Simulation summary

* amorphous mixed oxide of indium, gallium and zinc in the atomic proportions 3:1:2, O atom (bonded to 1 In, 1 Ga and 1 Zn at 1.84 to 2.32 Å), defect-free, quenched sample 4: LAK on r²SCAN geometries (remark: such values missed their lab check; a learned potential made the glass) quadrupole coupling C_Q of ¹⁷O -3.31 MHz
* amorphous mixed oxide of indium, gallium and zinc in the atomic proportions 4:2:3, O atom (bonded to 2 In, 1 Ga and 1 Zn at 1.93 to 2.17 Å), defect-free, quenched sample 6: LAK on r²SCAN geometries (remark: such values missed their lab check; a learned potential made the glass; the sign means little, as η is near 1) quadrupole coupling C_Q of ¹⁷O 2.29 MHz
* amorphous indium gallium oxide with an atomic In:Ga ratio of 1:1, O atom (bonded to 3 Ga at 1.86 to 1.89 Å), defect-free, quenched sample 4: HSE06 on r²SCAN geometries (remark: such values missed their lab check; a learned potential made the glass) quadrupole coupling C_Q of ¹⁷O 6.43 MHz
* amorphous In-Ga-Zn oxide (In:Ga:Zn = 4:1:1), O atom (bonded to 2 In and 1 Ga; 2.48 Å from the defect) at an O vacancy holding one H (charge +1; as H on metal; the missing O was bonded to 2 In, 1 Ga and 1 Zn; nearest metals Ga at 2.0 Å, Zn at 2.2 Å, In at 2.4 Å, In at 2.6 Å and In at 2.8 Å): HSE06 on r²SCAN geometries (remark: such values missed their lab check; a learned potential made the glass) quadrupole coupling C_Q of ¹⁷O 6.12 MHz
* amorphous mixed oxide of indium, gallium and zinc in the atomic proportions 2:3:1, O atom (bonded to 1 In, 1 Ga and 1 Zn; to 1 In, 2 Ga and 1 Zn without the defect; 3.30 Å from the defect) at an O vacancy (charge +2; the missing O was bonded to 2 Ga and 1 Zn; nearest metals Zn at 1.6 Å, Ga at 2.4 Å, Ga at 2.7 Å, Zn at 3.5 Å and Ga at 3.5 Å): r²SCAN (remark: such values missed their lab check; a learned potential made the glass; the sign means little, as η is near 1) quadrupole coupling C_Q of ¹⁷O 1.42 MHz, field-gradient asymmetry η 0.94
* amorphous InGaZnO4 of low density (4.75 g/cm³), O atom (bonded to 3 In; 3.45 Å from the defect) at an O vacancy holding one H (charge -1; as H on metal; the missing O was bonded to 2 In, 1 Ga and 1 Zn; nearest metals Ga at 1.7 Å, Zn at 2.6 Å, In at 2.6 Å, In at 3.0 Å and Zn at 3.4 Å): LAK on r²SCAN geometries (remark: such values missed their lab check; a learned potential made the glass; it may ionize in a larger cell; metals trap two of the electrons, and in HSE06 such forms are almost never as stable as charge +1; includes a lasting rearrangement of the glass) quadrupole coupling C_Q of ¹⁷O 4.79 MHz
* Ga₂O₃ in the amorphous state, O atom (bonded to 3 Ga; 2.65 Å from the defect) (the 2nd highest in coupling of 3 such) at an O vacancy holding two H (charge +2; as one H on metal and a hydroxyl; the missing O was bonded to 3 Ga; nearest metals Ga at 1.8 Å, Ga at 1.9 Å, Ga at 2.4 Å, Ga at 3.1 Å and Ga at 3.5 Å): r²SCAN (remark: such values missed their lab check; a learned potential made the glass) quadrupole coupling C_Q of ¹⁷O 4.73 MHz, field-gradient asymmetry η 0.61
* amorphous In-Ga-Zn oxide (In:Ga:Zn = 5:1:6), O atom (bonded to 1 In and 3 Zn; 3.11 Å from the defect) at an O vacancy (charge 0; the missing O was bonded to 2 In and 2 Zn; nearest metals Zn at 2.1 Å, In at 2.3 Å, Zn at 2.3 Å, In at 2.5 Å and Zn at 2.9 Å): HSE06 on r²SCAN geometries (remark: such values missed their lab check; a learned potential made the glass; it may ionize in a larger cell) quadrupole coupling C_Q of ¹⁷O 2.00 MHz